Computed values

Within r2SCAN meta-GGA, KHfIO6 (P4/nmm) is found to have a ρ_calc of 6.02 g/cm³, an energy relative to competing phases of 80 meV per atom and a cohesive energy of the solid of 4.58 eV atom⁻¹.

Within DFT (PBE), Mn2Co4GeSi (P4/mmm) is found to have a ρ_calc of 8.09 g/cm³, an energy relative to competing phases of 1 meV per atom, a cohesive energy of the solid of 4.85 eV atom⁻¹ and a DOS at EF of 0.32 per eV per atom.

Within r2SCAN meta-GGA, LiPt2Cu (P6_3/mmc) is found to have a ρ_calc of 14.00 g/cm³, a cohesive energy of the solid of 4.60 eV atom⁻¹ and a DOS at EF of 0.33 per eV per atom.

In the lab, Bi2O3 (P21/c) shows a cohesive energy of 1735.6 kJ/mol (298 K, standard enthalpy of atomisation). In the lab, Bi2O3 (monoclinic, P21/c) shows a density of 9.04 g/cm³. Bi2O3 (Pccn) was studied in DFT (PBE), where its ρ_calc equals 7.71 g/cm³, its energy relative to competing phases equals 15 meV per atom and its cohesive energy of the solid equals 4.06 eV atom⁻¹.

Within r2SCAN+rVV10, Tl2Hf3Se4Br6 (P-3) is found to have a ρ_calc of 6.56 g/cm³, an energy relative to competing phases of 15 meV per atom and a cohesive energy of the solid of 4.38 eV atom⁻¹.

Within r2SCAN meta-GGA, GdNi3Be2 (P6/mmm) is found to have a ρ_calc of 7.91 g/cm³, an energy relative to competing phases of -5 meV per atom, a cohesive energy of the solid of 4.68 eV atom⁻¹ and a DOS at EF of 0.42 per eV per atom.

Cs3Au2N3 (P-3m1) was studied in r2SCAN+rVV10, where its ρ_calc equals 5.73 g/cm³, its energy relative to competing phases equals 74 meV per atom and its cohesive energy of the solid equals 3.27 eV atom⁻¹.

Fe2GeS4 (I-42m) was studied in r2SCAN meta-GGA, where its ρ_calc equals 3.56 g/cm³, its energy relative to competing phases equals 18 meV per atom and its cohesive energy of the solid equals 4.05 eV atom⁻¹.

BaCdSbF (P4/nmm) was studied in r2SCAN+rVV10, where its ρ_calc equals 6.36 g/cm³, its energy relative to competing phases equals -37 meV per atom and its cohesive energy of the solid equals 3.86 eV atom⁻¹.

Within r2SCAN meta-GGA, ZrPb3 (Pm-3m) (treated as non-magnetic) is found to have a ρ_calc of 10.97 g/cm³ and a DOS at EF of 0.918 per eV per atom.

Within r2SCAN+rVV10, CuInTeS (I2_12_12_1) is found to have a ρ_calc of 5.58 g/cm³, an energy relative to competing phases of 47 meV per atom and a cohesive energy of the solid of 3.53 eV atom⁻¹.

Ca2Ni (P-3m1) was studied in r2SCAN meta-GGA, where its ρ_calc equals 2.49 g/cm³, its cohesive energy of the solid equals 3.01 eV atom⁻¹ and its DOS at EF equals 0.975 per eV per atom.